We ran r2SCAN+rVV10 on the ligand transfer F* + Al(C2H5)3 → C2H5* + AlF(C2H5)2, which hands C2H5 to a top Hf atom (originally bonded to 6 F) on amorphous HfF4 (1.39 nm² cell) (remark: one site of one small amorphous model) and found that its ZPE correction to the activation energy from the adsorbed state is -0.02 eV, its zero-point vibrational energy correction to the TS energy, with separated reactants as the zero of energy is 0.00 eV, its ΔZPE_ads (before reaction) is 0.02 eV and its reaction ZPE change, ΔZPE_rxn (separated products minus separated reactants) is -0.02 eV.